Simulation summary

Formula  Space group  Case  Method  Remark  Result
SrTiPt2Ga  No. 119  -  hybrid DFT (HSE06)  without LO-TO splitting  highest-frequency Γ mode without LO–TO splitting 240 cm-1
BeCu2GeSe4  No. 121  -  DFT (PBEsol)  -  compression modulus 73 GPa
TiVC  No. 31  -  DFT (PBEsol)  without LO-TO splitting  highest-frequency Γ mode without LO–TO splitting 741 cm-1
WAg5  No. 155  -  DFT (r2SCAN)  -  E_f 0.6 eV per atom
InGaAl4P6  No. 156  -  r2SCAN0  -  calculated E_gap 2.8 eV
CdGa4Sb4Se  R3m  -  PET-OMAD-S (machine-learned potential)  -  elastic constant C44 20.59 GPa; ν_VRH 0.288; polycrystalline longitudinal sound velocity 3.781 km/s; shear sound speed (polycrystalline) 2.064 km/s; θ_D from the mean sound velocity 224.5 K
Pb2Te5  C2/m  -  TASK  -  calculated E_gap 0.8 eV
YTlTeS  No. 12  -  DFT (PBEsol)  doubtful  hole effective mass (harmonic mean over directions) 0.362 m₀
Hg3In3AsP2Se3  No. 8  -  AM05  doubtful: it includes the strain energy of another functional's geometry  E_mix (ref. HgInAsSe and HgInPSe, both R3m) 0.230 meV/atom
Cu2ZnCl4  No. 111  -  GFN1-xTB (tight binding)  without LO-TO splitting  highest-frequency Γ mode without LO–TO splitting 257 cm-1
Tl2SrSnTe4  I-42m  -  HSE12s  -  calculated direct gap E_g,dir 1.155 eV
15R-SiC  R3m  +1.6% biaxial strain in the (11-20) plane, other dimensions held  vdW-DF-C09  -  strain energy per atom 9.357 meV/atom; mean in-plane stress (negative in compression) 8.524 GPa
HfIrRhIn  No. 119  -  DFT (r2SCAN)  doubtful  ω_p (basal plane) 1.870 eV
HfW2TiO8  No. 65  with the lattice vectors of HfZr2TiO8  PBEsol+DMFT  -  max. long-lived d moment (PM state) 0.099 μ_B; instantaneous d-shell moment (maximum over sites) 1.164 μ_B; mass enhancement factor 1.027
Hf2Mn3Fe  R-3m  +2% uniaxial strain along [0001], other dimensions held  SevenNet-l3i5 (machine-learned potential)  -  minimum optical phonon frequency ω_min at the Γ point (imaginary modes negative) 97.72 cm-1
CaGaTaO5  C2/c  -  hybrid DFT (HSE06)  -  calculated E_gap 5.3 eV